Relaxed structures from a DFT study of a regular Si-O bond near the interface of SiO2 on the polar faces of GaN

They can include metastable forms and reference structures, such as a clean host or a free molecule. Learned potentials proposed many of the starting structures, and made any amorphous part.

A reaction's end (ClGa79H7N75O73Si33), relaxed in r2SCAN:
268
Lattice="11.4786 0 0 -0.4415 11.4701 0 0.483 -0.349 25.1699" pbc="T T T"
N 2.318 8.861 0.428
N 8.472 7.213 0.509
N 4.613 11.131 0.595
N 9.399 4.194 0.691
N 6.268 4.894 0.737
N 3.243 5.747 0.707
N 0.134 6.491 0.712
N 5.426 8.028 0.678
N 1.907 0.476 0.843
N 1.029 3.482 0.84
N 10.726 9.575 0.82
N 7.738 10.372 0.841
N 10.333 1.2 0.898
N 7.219 1.938 0.887
N 4.134 2.735 0.957
Ga 4.091 9.364 1.21
Ga 3.739 0.897 1.345
Ga 8.034 5.442 1.268
Ga 1.899 7.074 1.257
Ga 10.27 7.747 1.251
Ga 7.215 8.564 1.324
Ga 1.046 10.102 1.313
Ga 6.777 0.13 1.385
Ga 8.997 2.444 1.434
Ga 2.785 4.008 1.426
Ga 11.14 4.75 1.36
Ga 5.019 6.217 1.364
Ga 0.581 1.718 1.495
Ga 5.904 3.199 1.519
Ga 9.472 10.902 1.49
N 1.924 7.056 3.236
N 10.274 7.785 3.238
N 4.12 9.328 3.207
N 6.783 0.134 3.343
N 3.707 0.9 3.322
N 11.169 4.732 3.316
N 8.087 5.502 3.255
N 5.018 6.266 3.305
N 7.217 8.548 3.276
N 1.045 10.079 3.273
N 0.608 1.689 3.412
N 8.979 2.447 3.383
N 5.903 3.2 3.431
N 2.795 3.989 3.357
N 9.443 10.857 3.411
Ga 3.245 5.783 3.936
Ga 0.146 6.533 3.895
Ga 8.532 7.267 3.935
Ga 5.442 8.061 3.917
Ga 2.378 8.825 3.915
Ga 10.764 9.55 3.942
Ga 1.938 0.388 3.955
Ga 10.314 1.18 4.023
Ga 7.224 1.911 4.018
Ga 4.117 2.692 3.987
Ga 1.028 3.485 3.989
Ga 9.4 4.244 3.97
Ga 6.345 5.005 3.98
Ga 7.665 10.326 3.975
Ga 4.575 11.088 3.95
N 1.93 0.386 5.907
N 4.126 2.703 5.93
N 1.036 3.472 5.918
N 9.404 4.237 5.923
N 6.345 5.004 5.927
N 3.27 5.775 5.88
N 0.162 6.529 5.865
N 8.536 7.274 5.899
N 5.466 8.058 5.89
N 2.393 8.83 5.873
N 10.771 9.562 5.894
N 7.677 10.329 5.931
N 4.591 11.091 5.91
N 10.321 1.167 5.964
N 7.222 1.92 5.957
Ga 3.699 0.902 6.521
Ga 2.8 4.001 6.531
Ga 11.182 4.739 6.521
Ga 1.942 7.044 6.49
Ga 10.302 7.792 6.527
Ga 1.051 10.073 6.542
Ga 6.796 0.132 6.576
Ga 0.624 1.681 6.556
Ga 8.989 2.443 6.575
Ga 5.902 3.218 6.563
Ga 8.093 5.506 6.603
Ga 5.028 6.279 6.562
Ga 7.228 8.552 6.572
Ga 4.152 9.318 6.565
Ga 9.452 10.835 6.563
N 1.97 7.049 8.421
N 6.812 0.137 8.532
N 3.705 0.911 8.455
N 0.651 1.682 8.504
N 8.995 2.425 8.516
N 5.902 3.222 8.514
N 2.791 4.022 8.462
N 11.179 4.723 8.46
N 5.048 6.279 8.523
N 10.295 7.789 8.479
N 7.248 8.559 8.539
N 4.175 9.32 8.546
N 1.054 10.062 8.505
N 9.479 10.83 8.52
N 8.082 5.494 8.574
Ga 0.198 6.522 8.992
Ga 1.965 0.381 9.121
Ga 10.358 1.165 9.122
Ga 4.097 2.724 9.057
Ga 1.047 3.488 9.137
Ga 3.271 5.783 9.147
Ga 2.386 8.795 9.122
Ga 4.585 11.15 9.123
Ga 7.221 1.94 9.161
Ga 9.427 4.204 9.153
Ga 6.306 4.981 9.249
Ga 8.551 7.277 9.205
Ga 5.511 8.03 9.206
Ga 10.778 9.536 9.176
Ga 7.717 10.343 9.191
N 4.03 2.758 10.942
N 0.264 6.524 10.861
N 10.409 1.161 11.044
N 2.002 0.345 11.068
N 7.199 1.949 11.113
N 1.015 3.51 11.109
N 9.419 4.172 11.102
N 3.29 5.815 11.059
N 2.44 8.806 11.112
N 7.779 10.368 11.135
N 4.568 11.186 11.097
N 8.548 7.259 11.193
N 5.538 8.06 11.232
N 10.824 9.459 11.197
N 6.251 4.957 11.271
Ga 4.207 9.375 11.466
Ga 11.173 4.835 11.598
Ga 6.832 0.159 11.735
Ga 0.683 1.673 11.668
Ga 9.015 2.368 11.731
Ga 5.766 3.106 11.732
Ga 10.388 7.582 11.656
Ga 1.117 10.049 11.707
Ga 3.727 1.06 11.761
Ga 2.799 4.048 11.763
Ga 8.064 5.427 11.776
Ga 1.94 6.994 11.762
Ga 9.571 10.86 11.765
Ga 7.315 8.622 11.915
Ga 4.948 6.287 11.964
O 10.685 5.997 13.079
O 4.93 2.06 13.203
H 2.894 4.153 13.279
H 1.698 6.959 13.268
O 8.923 1.771 13.443
O 6.077 11.155 13.429
O 10.192 11.176 13.492
O 8.213 5.282 13.568
Cl 1.658 1.525 13.668
O 7.422 8.909 13.726
O 1.194 9.774 13.721
O 4.71 6.456 13.793
H 0.368 10.243 14.005
Si 9.643 5.521 14.252
Si 9.687 0.71 14.39
Si 6.931 10.273 14.471
Si 4.948 2.439 14.8
O 6.056 3.641 14.873
O 10.131 4.155 14.947
O 3.006 8.083 14.942
O 3.374 10.668 14.935
Si 2.275 9.495 15.031
Si 3.841 6.676 15.133
O 8.173 11.157 15.068
O 2.728 5.493 15.341
O 9.645 6.759 15.307
O 3.53 2.966 15.364
O 10.533 1.571 15.493
O 5.379 1.164 15.7
O 5.857 10.083 15.695
O 0.943 3.465 15.805
Si 10.851 3.105 15.948
Si 2.455 4.015 15.967
O 7.336 5.844 16.025
Si 4.603 11.07 15.959
Si 6.742 4.322 16.172
O 1.366 9.641 16.318
Si 8.507 6.917 16.435
O 4.694 6.8 16.549
O 8.143 8.492 16.642
O 7.845 3.285 16.721
O 10.378 9.939 16.878
O 5.572 4.461 17.291
O 10.284 3.276 17.48
O 2.649 4.111 17.546
Si 8.896 9.656 17.498
O 4.078 10.846 17.471
Si 0.351 9.643 17.564
O 7.921 10.921 17.726
Si 5.214 5.944 17.86
O 9.081 6.457 17.877
Si 8.757 3.171 18.063
O 0.43 8.197 18.301
O 0.798 10.833 18.577
O 6.559 6.433 18.677
O 8.481 1.792 18.846
Si 2.703 4.88 18.942
Si 4.743 -0.133 19.004
Si 7.877 0.306 19.025
O 4.029 5.824 18.952
O 9.297 9.212 19.015
O 8.307 4.349 19.097
Si 8.088 5.959 19.063
O 6.284 0.31 19.155
O 3.857 1.204 19.248
O 1.405 5.827 19.155
Si 0.924 7.312 19.576
O 2.794 3.685 20.011
O 3.9 10.096 19.987
Si 1.089 -0.121 20.121
O 2.205 8.055 20.216
Si 3.041 2.123 20.317
O 1.567 1.406 20.367
Si 9.329 10.111 20.375
O 8.022 11.058 20.364
O 8.546 6.613 20.46
O 10.578 11.133 20.513
O 11.176 7.139 20.634
Si 2.784 9.384 20.936
O 1.561 10.435 21.086
Si 9.718 7.362 21.292
O 9.412 8.945 21.476
O 3.946 2.19 21.653
O 5.354 0.042 22.318
O 3.225 8.93 22.436
Si 4.836 1.482 22.787
O 9.65 6.752 22.814
O 5.727 8.968 23.393
O 6.055 2.246 23.545
O 4.938 4.483 23.49
O 11.074 4.599 23.525
O 1.128 7.651 23.505
O 9.799 2.231 23.606
O 8.379 4.414 23.623
O 2.343 5.046 23.552
O 6.979 6.565 23.648
O 1.135 1.188 23.718
O 7.805 -0.245 23.788
O 4.282 6.922 23.79
O 8.32 8.636 23.84
Si 2.3 8.701 23.774
Ga 5.615 10.711 23.767
O 9.927 10.65 23.814
O 3.711 1.043 23.94
Ga 0.777 5.9 23.923
Si 8.532 7.05 23.944
O 1.661 10.203 23.875
Si 9.809 3.771 24.037
Ga 6.619 4.009 23.956
Ga 10.871 0.893 24.096
Si 3.793 5.39 24.081
Si 5.744 7.569 24.078
Si 8.46 10.173 24.24
Si 2.328 0.284 24.255
H 7.676 1.555 25.031
H 1.519 3.08 24.987
H 11.153 9.346 24.973
H 4.699 2.407 25.111

A reaction's end (ClGa79H7N75O73Si33), relaxed in r2SCAN:
268
Lattice="11.4786 0 0 -0.4415 11.4701 0 0.483 -0.349 25.1699" pbc="T T T"
N 2.315 8.863 0.428
N 8.47 7.215 0.51
N 4.612 11.133 0.598
N 9.398 4.195 0.696
N 6.266 4.895 0.739
N 3.24 5.749 0.71
N 0.131 6.492 0.716
N 5.425 8.03 0.68
N 1.905 0.477 0.847
N 1.028 3.483 0.845
N 10.724 9.578 0.824
N 7.737 10.373 0.844
N 10.331 1.202 0.903
N 7.218 1.94 0.891
N 4.133 2.737 0.96
Ga 4.088 9.366 1.21
Ga 3.737 0.898 1.346
Ga 8.032 5.444 1.269
Ga 1.896 7.076 1.259
Ga 10.268 7.749 1.253
Ga 7.214 8.566 1.325
Ga 1.044 10.104 1.315
Ga 6.776 0.131 1.388
Ga 8.996 2.445 1.438
Ga 2.783 4.01 1.429
Ga 11.138 4.751 1.364
Ga 5.017 6.218 1.365
Ga 0.58 1.719 1.499
Ga 5.903 3.201 1.522
Ga 9.471 10.904 1.495
N 1.923 7.058 3.238
N 10.273 7.788 3.242
N 4.119 9.33 3.209
N 6.783 0.135 3.348
N 3.706 0.901 3.325
N 11.169 4.733 3.321
N 8.088 5.504 3.258
N 5.017 6.268 3.306
N 7.218 8.55 3.279
N 1.044 10.081 3.277
N 0.607 1.69 3.417
N 8.98 2.448 3.389
N 5.903 3.201 3.434
N 2.794 3.99 3.361
N 9.443 10.859 3.417
Ga 3.245 5.785 3.936
Ga 0.145 6.535 3.897
Ga 8.532 7.269 3.938
Ga 5.442 8.062 3.917
Ga 2.377 8.826 3.918
Ga 10.764 9.552 3.947
Ga 1.938 0.389 3.958
Ga 10.314 1.181 4.029
Ga 7.225 1.912 4.02
Ga 4.117 2.692 3.989
Ga 1.027 3.486 3.994
Ga 9.4 4.246 3.973
Ga 6.345 5.007 3.981
Ga 7.666 10.327 3.978
Ga 4.574 11.089 3.952
N 1.93 0.388 5.91
N 4.127 2.703 5.933
N 1.036 3.471 5.924
N 9.404 4.239 5.928
N 6.346 5.007 5.929
N 3.27 5.777 5.88
N 0.161 6.532 5.867
N 8.539 7.276 5.904
N 5.467 8.059 5.889
N 2.392 8.832 5.876
N 10.773 9.565 5.901
N 7.679 10.33 5.938
N 4.59 11.093 5.912
N 10.323 1.168 5.973
N 7.225 1.922 5.96
Ga 3.697 0.902 6.526
Ga 2.801 4.003 6.53
Ga 11.183 4.742 6.523
Ga 1.942 7.046 6.493
Ga 10.304 7.795 6.534
Ga 1.053 10.078 6.549
Ga 6.795 0.135 6.574
Ga 0.628 1.68 6.566
Ga 8.991 2.445 6.579
Ga 5.904 3.221 6.562
Ga 8.093 5.509 6.606
Ga 5.028 6.281 6.563
Ga 7.228 8.551 6.573
Ga 4.152 9.317 6.564
Ga 9.455 10.836 6.57
N 1.969 7.049 8.421
N 6.813 0.141 8.531
N 3.705 0.91 8.461
N 0.656 1.679 8.52
N 8.998 2.427 8.524
N 5.906 3.225 8.513
N 2.793 4.023 8.459
N 11.18 4.728 8.461
N 5.05 6.28 8.524
N 10.298 7.796 8.488
N 7.247 8.557 8.542
N 4.176 9.316 8.541
N 1.059 10.069 8.511
N 9.482 10.83 8.534
N 8.084 5.499 8.58
Ga 0.201 6.526 8.999
Ga 10.361 1.168 9.124
Ga 4.1 2.726 9.051
Ga 1.05 3.494 9.134
Ga 3.271 5.785 9.148
Ga 2.385 8.796 9.13
Ga 4.586 11.143 9.115
Ga 1.972 0.377 9.155
Ga 7.219 1.943 9.159
Ga 9.431 4.211 9.154
Ga 8.555 7.281 9.212
Ga 5.509 8.029 9.21
Ga 10.795 9.538 9.19
Ga 7.71 10.341 9.178
Ga 6.306 4.984 9.253
N 4.036 2.759 10.934
N 0.262 6.534 10.87
N 2.013 0.349 11.11
N 10.406 1.16 11.063
N 7.197 1.95 11.116
N 1.016 3.52 11.099
N 9.422 4.177 11.104
N 3.293 5.81 11.057
N 2.438 8.798 11.093
N 7.768 10.365 11.131
N 4.575 11.172 11.085
N 8.551 7.265 11.204
N 5.537 8.058 11.24
N 10.834 9.476 11.221
N 6.252 4.958 11.274
Ga 4.193 9.364 11.47
Ga 11.178 4.844 11.605
Ga 6.823 0.157 11.723
Ga 3.752 1.051 11.74
Ga 0.695 1.692 11.667
Ga 9.008 2.381 11.717
Ga 5.759 3.111 11.736
Ga 10.394 7.593 11.672
Ga 9.559 10.85 11.672
Ga 2.801 4.049 11.761
Ga 8.063 5.431 11.778
Ga 1.948 7 11.77
Ga 1.152 10.039 11.834
Ga 7.307 8.617 11.921
Ga 4.942 6.284 11.979
O 10.68 5.993 13.091
O 4.894 2.048 13.201
H 2.893 4.126 13.277
H 1.717 6.908 13.271
O 8.91 1.782 13.439
O 6.071 11.18 13.424
O 8.209 5.265 13.567
O 10.091 11.205 13.553
Cl 1.447 1.576 13.724
O 7.427 8.94 13.73
O 1.213 9.729 13.653
O 4.707 6.438 13.803
H 10.821 10.687 13.947
Si 9.63 5.528 14.26
Si 9.567 0.801 14.5
Si 6.88 10.278 14.478
Si 4.907 2.42 14.805
O 6.023 3.618 14.887
O 3.011 8.094 14.94
Si 2.2 9.495 14.92
O 3.327 10.676 14.918
O 10.112 4.17 14.981
Si 3.816 6.691 15.133
O 8.105 11.186 15.107
O 2.71 5.491 15.342
O 9.614 6.771 15.305
O 3.483 2.951 15.352
O 10.45 1.606 15.583
O 5.341 1.147 15.702
O 5.803 10.071 15.683
O 0.915 3.483 15.876
Si 4.534 11.051 15.949
Si 10.824 3.151 16.014
Si 2.442 4.021 15.98
O 7.315 5.831 16.019
Si 6.713 4.312 16.179
O 1.353 9.61 16.277
Si 8.477 6.91 16.439
O 4.674 6.792 16.554
O 7.823 3.28 16.733
O 8.119 8.486 16.651
O 10.36 9.929 16.87
O 5.558 4.461 17.309
O 10.249 3.322 17.536
Si 0.358 9.629 17.522
Si 8.887 9.641 17.508
O 4.043 10.835 17.473
O 2.679 4.108 17.554
O 7.924 10.917 17.733
Si 5.191 5.948 17.867
O 9.054 6.439 17.877
Si 8.713 3.18 18.093
O 0.414 8.193 18.29
O 0.794 10.821 18.548
O 6.537 6.451 18.677
O 8.453 1.79 18.859
Si 4.724 -0.143 18.998
Si 7.862 0.295 19.031
Si 2.696 4.878 18.951
O 4.019 5.826 18.974
O 9.279 9.191 19.022
O 6.271 0.287 19.148
O 8.246 4.352 19.122
O 1.39 5.818 19.141
Si 8.057 5.967 19.072
O 3.857 1.207 19.248
Si 0.91 7.306 19.56
O 2.774 3.68 20.019
O 3.883 10.093 19.99
Si 1.08 -0.136 20.092
O 2.193 8.04 20.208
Si 3.03 2.117 20.315
O 1.561 1.39 20.351
Si 9.321 10.106 20.372
O 8.01 11.048 20.369
O 8.529 6.624 20.463
O 10.565 11.134 20.481
O 11.164 7.129 20.624
Si 2.765 9.373 20.927
O 1.533 10.415 21.07
Si 9.713 7.363 21.289
O 9.418 8.948 21.48
O 3.93 2.184 21.656
O 5.35 0.043 22.319
O 3.21 8.924 22.43
Si 4.829 1.483 22.786
O 9.645 6.752 22.812
O 5.72 8.971 23.396
O 6.05 2.248 23.542
O 4.934 4.485 23.493
O 11.071 4.599 23.529
O 1.115 7.655 23.513
O 9.795 2.231 23.611
O 8.376 4.415 23.627
O 2.339 5.05 23.556
O 6.975 6.567 23.65
O 1.134 1.193 23.725
O 7.803 -0.243 23.793
O 4.28 6.924 23.794
O 8.316 8.639 23.842
Si 2.292 8.703 23.772
Ga 5.613 10.714 23.767
O 9.926 10.652 23.818
O 3.711 1.044 23.946
Ga 0.772 5.902 23.926
Si 8.529 7.052 23.944
O 1.659 10.208 23.874
Si 9.806 3.771 24.041
Ga 6.615 4.009 23.956
Ga 10.87 0.895 24.1
Si 3.789 5.392 24.083
Si 5.741 7.571 24.079
Si 8.459 10.175 24.243
Si 2.326 0.286 24.258
H 7.677 1.556 25.035
H 1.517 3.081 24.991
H 11.15 9.348 24.977
H 4.698 2.409 25.114

A reaction's end (ClGa79H7N75O73Si33), relaxed in HSE06:
268
Lattice="11.4786 0 0 -0.4415 11.4701 0 0.483 -0.349 25.1699" pbc="T T T"
N 2.324 8.865 0.44
N 8.475 7.22 0.514
N 4.616 11.134 0.609
N 9.403 4.2 0.7
N 6.27 4.896 0.744
N 3.248 5.75 0.714
N 0.139 6.494 0.723
N 5.43 8.032 0.69
N 10.729 9.58 0.828
N 1.911 0.477 0.854
N 10.334 1.205 0.907
N 7.221 1.942 0.898
N 1.033 3.485 0.85
N 7.74 10.373 0.854
N 4.137 2.736 0.964
Ga 4.095 9.368 1.219
Ga 8.036 5.447 1.268
Ga 1.904 7.077 1.264
Ga 10.275 7.751 1.256
Ga 7.218 8.566 1.33
Ga 1.049 10.104 1.319
Ga 6.78 0.134 1.394
Ga 3.742 0.9 1.355
Ga 9 2.449 1.439
Ga 2.789 4.01 1.43
Ga 11.144 4.753 1.367
Ga 5.022 6.22 1.369
Ga 0.584 1.72 1.499
Ga 5.906 3.202 1.525
Ga 9.476 10.906 1.495
N 1.927 7.059 3.241
N 10.276 7.789 3.242
N 4.122 9.331 3.214
N 6.785 0.137 3.35
N 3.709 0.903 3.329
N 11.171 4.736 3.321
N 8.089 5.506 3.256
N 5.019 6.27 3.309
N 7.22 8.551 3.28
N 1.048 10.081 3.278
N 0.609 1.692 3.416
N 8.981 2.451 3.387
N 5.905 3.204 3.435
N 2.797 3.993 3.361
N 9.445 10.86 3.414
Ga 3.248 5.786 3.937
Ga 0.148 6.537 3.896
Ga 8.534 7.271 3.936
Ga 5.444 8.064 3.92
Ga 2.38 8.828 3.918
Ga 10.765 9.554 3.943
Ga 1.939 0.391 3.956
Ga 10.315 1.183 4.022
Ga 7.226 1.915 4.019
Ga 4.119 2.695 3.988
Ga 1.03 3.489 3.989
Ga 9.402 4.249 3.97
Ga 6.348 5.009 3.98
Ga 7.667 10.329 3.976
Ga 4.577 11.091 3.953
N 1.93 0.389 5.906
N 4.127 2.707 5.93
N 1.037 3.475 5.917
N 9.404 4.242 5.921
N 6.346 5.008 5.926
N 3.27 5.779 5.88
N 0.162 6.533 5.865
N 8.537 7.277 5.898
N 5.466 8.061 5.89
N 2.394 8.833 5.874
N 10.771 9.565 5.893
N 7.677 10.332 5.93
N 4.591 11.094 5.911
N 10.321 1.171 5.962
N 7.223 1.924 5.956
Ga 3.699 0.905 6.517
Ga 2.8 4.004 6.527
Ga 11.182 4.742 6.517
Ga 1.942 7.047 6.488
Ga 10.302 7.795 6.525
Ga 1.05 10.077 6.538
Ga 6.797 0.136 6.571
Ga 0.624 1.684 6.551
Ga 8.989 2.447 6.57
Ga 5.903 3.222 6.559
Ga 8.093 5.51 6.599
Ga 5.028 6.281 6.558
Ga 7.229 8.555 6.569
Ga 4.152 9.32 6.563
Ga 9.452 10.839 6.558
N 3.704 0.914 8.449
N 1.967 7.051 8.417
N 6.811 0.141 8.525
N 0.651 1.685 8.497
N 8.994 2.429 8.509
N 5.902 3.226 8.508
N 2.79 4.025 8.457
N 11.177 4.727 8.454
N 5.047 6.281 8.518
N 10.293 7.793 8.476
N 7.246 8.562 8.534
N 4.173 9.322 8.544
N 1.053 10.066 8.499
N 9.477 10.833 8.514
N 8.081 5.499 8.568
Ga 4.097 2.727 9.047
Ga 0.196 6.525 8.985
Ga 1.964 0.384 9.111
Ga 10.356 1.168 9.111
Ga 1.045 3.492 9.127
Ga 9.425 4.209 9.145
Ga 3.269 5.786 9.139
Ga 2.382 8.798 9.113
Ga 4.585 11.155 9.113
Ga 7.22 1.943 9.15
Ga 6.306 4.985 9.243
Ga 8.549 7.28 9.198
Ga 5.512 8.03 9.197
Ga 10.777 9.541 9.169
Ga 7.715 10.347 9.181
N 4.029 2.761 10.931
N 0.258 6.528 10.854
N 10.408 1.165 11.031
N 3.288 5.818 11.05
N 1.999 0.346 11.058
N 7.196 1.952 11.1
N 1.008 3.515 11.096
N 9.416 4.177 11.091
N 2.436 8.811 11.1
N 7.776 10.374 11.123
N 4.563 11.188 11.085
N 8.544 7.264 11.184
N 5.533 8.063 11.22
N 10.822 9.463 11.188
N 6.251 4.96 11.262
Ga 4.203 9.377 11.439
Ga 0.681 1.678 11.649
Ga 11.167 4.839 11.587
Ga 10.383 7.588 11.641
Ga 6.829 0.163 11.719
Ga 3.723 1.063 11.741
Ga 9.013 2.371 11.713
Ga 5.763 3.109 11.72
Ga 2.794 4.049 11.747
Ga 1.937 6.997 11.746
Ga 1.114 10.052 11.696
Ga 8.065 5.431 11.769
Ga 9.568 10.866 11.751
Ga 7.31 8.63 11.902
Ga 4.945 6.289 11.955
O 10.678 5.999 13.07
O 4.924 2.08 13.194
H 2.888 4.153 13.268
H 1.688 6.969 13.256
O 8.93 1.78 13.424
O 6.073 11.17 13.413
O 10.182 11.183 13.476
Cl 1.663 1.532 13.643
O 8.218 5.283 13.559
O 7.409 8.93 13.709
O 1.199 9.771 13.721
O 4.699 6.453 13.784
H 0.378 10.235 14.008
Si 9.642 5.522 14.246
Si 9.682 0.718 14.372
Si 6.925 10.291 14.454
Si 4.937 2.44 14.793
O 6.051 3.63 14.886
O 10.133 4.161 14.947
O 3.001 8.069 14.94
Si 2.269 9.476 15.035
O 3.364 10.648 14.952
O 8.166 11.171 15.049
Si 3.836 6.664 15.125
O 2.72 5.486 15.329
O 9.634 6.752 15.307
O 3.521 2.97 15.357
O 10.53 1.575 15.475
O 5.35 1.159 15.687
O 5.857 10.096 15.679
O 0.937 3.459 15.8
Si 10.846 3.103 15.94
Si 2.445 4.014 15.96
O 7.332 5.829 16.029
Si 4.597 11.066 15.958
Si 6.737 4.31 16.181
O 1.357 9.608 16.318
Si 8.501 6.901 16.438
O 4.689 6.778 16.541
O 7.84 3.278 16.73
O 8.142 8.474 16.654
O 10.378 9.909 16.88
O 5.571 4.45 17.299
O 10.278 3.262 17.472
O 2.633 4.121 17.537
Si 8.899 9.637 17.503
O 4.094 10.84 17.475
Si 0.348 9.617 17.566
O 7.934 10.907 17.728
Si 5.211 5.933 17.857
O 9.072 6.436 17.876
Si 8.757 3.16 18.064
O 0.435 8.178 18.31
O 0.792 10.813 18.569
O 6.555 6.416 18.678
O 8.481 1.781 18.842
Si 2.703 4.871 18.94
O 4.025 5.816 18.947
Si 4.758 -0.155 19.01
Si 7.888 0.293 19.024
O 9.303 9.203 19.019
O 8.31 4.334 19.102
Si 8.083 5.942 19.063
O 6.299 0.282 19.162
O 1.407 5.811 19.178
O 3.878 1.182 19.264
Si 0.923 7.296 19.588
O 2.808 3.665 19.993
O 3.911 10.072 19.987
Si 1.097 -0.135 20.11
O 2.201 8.042 20.226
O 1.576 1.391 20.348
Si 3.049 2.107 20.313
Si 9.339 10.102 20.374
O 8.041 11.056 20.363
O 8.545 6.601 20.455
O 10.591 11.114 20.515
O 11.171 7.127 20.64
Si 2.789 9.37 20.935
O 1.575 10.429 21.071
Si 9.711 7.352 21.29
O 9.409 8.935 21.471
O 3.936 2.183 21.658
O 5.36 0.055 22.339
O 3.223 8.923 22.438
Si 4.83 1.49 22.795
O 9.633 6.756 22.814
O 5.723 8.975 23.414
O 4.953 4.519 23.488
O 11.072 4.617 23.539
O 1.141 7.653 23.527
O 9.815 2.245 23.615
O 6.037 2.266 23.552
O 8.381 4.418 23.64
O 2.354 5.052 23.564
O 1.138 1.18 23.74
O 6.978 6.577 23.661
O 7.806 -0.24 23.815
O 4.279 6.939 23.812
O 8.317 8.645 23.85
Si 2.313 8.7 23.785
Ga 5.619 10.718 23.781
O 9.922 10.657 23.837
Ga 0.79 5.902 23.935
O 1.684 10.205 23.885
O 3.712 1.048 23.951
Si 9.813 3.782 24.047
Ga 6.62 4.019 23.961
Si 8.529 7.06 23.951
Ga 10.872 0.898 24.105
Si 3.801 5.403 24.09
Si 5.746 7.577 24.093
Si 2.335 0.283 24.268
Si 8.459 10.177 24.259
H 7.68 1.555 25.044
H 1.523 3.081 24.999
H 11.157 9.351 24.983
H 4.704 2.401 25.12
